First-principles data

formula; space group; method; volume per atom [A^3/atom]
In3PAs2; P3m1, no. 156; PET-OMat-S (machine-learned potential); 29